{"formula": "TiNbHf2O8", "sg": "P-42m", "xc": "DFT (PBE)", "computed E_gap [eV]": 0.00}
{"formula": "NbRuPb2O6", "sg": "P4/mmm", "case": "on the lattice of Ba2RuNbO6", "xc": "PW91", "remark": "doubtful", "spin polarisation of the electronic states near the Fermi level [%]": -57.05}
{"formula": "potassium pentaselenide (K2Se5)", "sg": "P2_12_12_1", "xc": "PET-OMat-S (machine-learned potential)", "remark": "doubtful: it relaxed to a cell whose proportions differ from the given one's by over 8%", "average volume per atom [Å3/atom]": 35.2}
{"formula": "Zr2PbBaO6", "sg": "Pmm2", "xc": "r2SCAN meta-GGA", "remark": "doubtful", "hole eff. mass (directional harmonic avg.) [mₑ]": 1.711}
{"formula": "Cu2InGaO4", "sg": "Pnnm", "case": "+2% biaxial strain in the (100) plane, other dimensions held", "xc": "DFT (PBE)", "E(ε) − E(0) [meV atom⁻¹]": 10.27, "⟨σ∥⟩ (tension positive) [GPa]": 6.442}
{"formula": "Al2CoCu", "sg": "P4/mmm", "xc": "DFT (PBE)", "remark": "without LO-TO splitting", "highest-frequency Γ mode without LO–TO splitting [cm⁻¹]": 359}
{"formula": "In2Ga2SbBi3", "sg": "Pm", "xc": "optB88-vdW", "formation energy from the elements [eV per atom]": 0.04}
{"formula": "Pt4ZrLu", "sg": "F-43m", "xc": "PET-OMat-S (machine-learned potential)", "bulk elastic modulus [GPa]": 185}
{"formula": "β-AlGaO3", "sg": "C2/m", "case": "+3.6% biaxial strain in the (010) plane", "xc": "MACE-MPA-0+D3(BJ) (machine-learned potential)", "E(ε) − E(0) [meV atom⁻¹]": 28.21, "⟨σ∥⟩ (tension positive) [GPa]": 11.75}
{"formula": "NiW3", "sg": "Pm-3m", "xc": "PET-OMat-S (machine-learned potential)", "formation energy from the elements [eV per atom]": 0.18}
{"formula": "ReSrH9", "sg": "P6_3/mmc", "xc": "DFT-LDA", "formation energy from the elements [eV per atom]": -0.53}
{"formula": "Cu2AuCl3", "sg": "P3m1", "xc": "DFT-LDA", "remark": "doubtful: the gap is so narrow that the bands may be inverted", "me* [mₑ]": 0.23}